DFT results

According to HSE06 ΔSCF on r2SCAN+rVV10 geometries, a Sb atom (in I2Sb; bonded to 2 I, and to O of the surface) of the adsorbed product of the step O-H* + SbI3 → O-SbI2* + HI on α-cristobalite SiO2(101) with 4.9 single silanols per nm² (coverage 0.61 per nm²) (remark: its lab check passed, but had no case like this; its calibration, in a metal, may not carry over; the product may have lower forms; less sure, as electrons probably drifted into a level that the hole pulls down) has a Sb 3d5/2 core-level binding energy (CLBE, from the surface's pre-adsorption vacuum level, aligned to one measured peak) of 536.38 eV.